Simulation summary

When a surface Al atom (bonded to 3 O, and to C of the adsorbate; 0.6 Å above the adsorbate-free surface's top heavy atom; one of 2 alike) beside reacted AlMe3 (split into CH3Al (on O) and 2 × CH3 (on Al)) on bare (0001) surface of α-Al2O3 (at a coverage of 0.73/nm²) is calculated with PBEsol ΔSCF on r2SCAN+rVV10 geometries (remark: its lab check passed, but had no case like this; its calibration, in a metal, may not carry over; other products may be lower), the core-level Al 2p3/2 binding energy (from the vacuum level of the adsorbate-free surface, calibrated to one measured line) is 77.51 eV.